DFT results

DFT (r2SCAN) gives MgPbSeS (space group I41md) a formation energy of -1.03 eV per atom.